DFT results

compound	symmetry	theory	formation energy [eV/atom]
Co5Se4I2	P-4m2	r2SCAN+rVV10	-0.2
ordered Hg0.5Cd0.5Se	P212121	r2SCAN+rVV10	-0.4